According to r2SCAN meta-GGA, ZrCuSi2 (space group P4/nmm, no. 129) has a heat of formation of -0.54 eV per atom. At the BLYP level, SrAu4Ag (space group F-43m) shows a heat of formation of -0.50 eV per atom. At the DFT (PBEsol) level, Sr2OI2 (space group Ibam, no. 72) shows a heat of formation of -2.32 eV per atom. At the HSE06 hybrid DFT level, AgTl2TaO4 (space group Cm, no. 8) shows a heat of formation of -1.51 eV per atom. According to RPA@r2SCAN, tetragonal strontium tin oxide has a heat of formation of -2.54 eV per atom. At the PET-OMat-S (machine-learned potential) level, ZrMo5 (space group P4/mmm, no. 123) shows a heat of formation of -0.02 eV per atom. At the DFT (PBEsol) level, Ag2NaLiZn2Se4 (space group C222, no. 21) shows a heat of formation of -0.42 eV per atom. At the HSE06 hybrid DFT level, SrCuGe (space group P-6m2, no. 187) (remark: doubtful: it includes the strain energy of another functional's geometry) shows a heat of formation of -0.40 eV per atom. According to DFT (PBEsol), HfNb2Rh6Zn3 (space group Immm, no. 71) has a heat of formation of -0.59 eV per atom. At the AM05 level, AgLaZnIn2 (space group I4mm, no. 107) shows a heat of formation of -0.38 eV per atom. At the DFT (PBEsol) level, Cs2TeCl4IBr (space group I4mm, no. 107) shows a heat of formation of -1.31 eV per atom. At the HSE06 hybrid DFT level, TiCrC2 (space group R3m) shows a heat of formation of -0.19 eV per atom. At the PBEsol+SOC level, Ra4As3PH4 (space group R3m, no. 160) (remark: doubtful: it includes the strain energy of another functional's geometry) shows a heat of formation of -0.63 eV per atom. At the TM level, Ti3WPt2 (space group P4/mmm, no. 123) (remark: doubtful: it includes the strain energy of another functional's geometry) shows a heat of formation of -0.59 eV per atom. According to MS1, SnPb2SSe2 (space group P-3m1, no. 164) has a heat of formation of -0.44 eV per atom. At the HSE06+D3(BJ) level, ScBi2SbSe2Te4 (space group Pm) shows a heat of formation of -0.62 eV per atom. According to PET-OMat-S (machine-learned potential), K2NaLiS2 (space group P-4m2, no. 115) has a heat of formation of -1.14 eV per atom. At the SCAN+rVV10 level, Hf2MoIn (space group P4/mmm, no. 123) shows a heat of formation of -0.33 eV per atom. At the DFT-LDA level, mercuric telluride (HgTe) (space group P4_2/mnm, no. 136) shows a heat of formation of -0.09 eV per atom. In experiments on HgTe (F-43m), the formation enthalpy is -7.6 kcal/mol (298 K). According to HSE06 hybrid DFT, LiCa3Ru2Ga6 (space group R3m, no. 160) has a heat of formation of -0.41 eV per atom. According to DFT (PBEsol), Nb6Cu3Ag (space group Amm2) (remark: doubtful: it relaxed to a cell whose proportions differ from the given one's by over 8%) has a heat of formation of 0.06 eV per atom. At the r2SCAN meta-GGA level, IrCo3Si4 (space group R3, no. 146) shows a heat of formation of -0.51 eV per atom. At the r2SCAN-L level, RuNi2Ag (space group R-3m, no. 166) (remark: doubtful: it includes the strain energy of another functional's geometry) shows a heat of formation of 0.23 eV per atom. At the rSCAN level, SnPt2Se6 (space group R-3) (remark: doubtful: it includes the strain energy of another functional's geometry) shows a heat of formation of -0.46 eV per atom. At the PET-OMAD-S (machine-learned potential) level, HgIn2TeSe3 (space group Cm) shows a heat of formation of -0.39 eV per atom. At the SG4 level, CaInSe2 (space group P4/mmm, no. 123) shows a heat of formation of -1.18 eV per atom. At the r2SCAN meta-GGA level, VPt2Al (space group Fm-3m, no. 225) shows a heat of formation of -0.73 eV per atom. At the BEEF-vdW level, Ru2Pt3 (space group R-3m) shows a heat of formation of -0.01 eV per atom. According to vdW-DF, HfNb2N (space group P4/nmm, no. 129) has a heat of formation of -0.90 eV per atom. According to DFT (PBEsol), ordered Al0.4Sc0.6N (space group C2/m, no. 12) has a heat of formation of -1.69 eV per atom. According to r2SCAN+D3(BJ), Cu2TeF6 (space group R-3, no. 148) has a heat of formation of -1.58 eV per atom. According to HSE06 hybrid DFT, RbKS (space group P4/nmm, no. 129) has a heat of formation of -1.07 eV per atom.